Calculated properties

TiFeAl in Pnma, no. 62; DFT (r2SCAN); magnetization M: 0.66 Bohr magnetons per atom